Computed values

We ran PBEsol + defect scattering theory on Al3Ti (I4/mmm) (D022 structure) (remark: not checked against measurements) and found that its off-stoichiometry residual resistivity coefficient per at.% Al excess, for Al atoms occupying Ti sites at low defect concentration is 28.7 μΩ·cm and its Δρ$_{0}$ per at.% excess Ti, Ti_Al(2b) antisite-compensated, dilute limit is 7.63 μΩ·cm.
When Al$_{3}$Hf (I4/mmm) (D0_22 structure) is calculated with r2SCAN + defect scattering theory (remark: not checked against measurements; this defect holds the excess only above a site fraction of about 9e-05 at 400 °C), the off-stoichiometry residual resistivity coefficient per at.% Al excess, for Al atoms occupying Hf sites at low defect concentration is 27.0 μΩ·cm.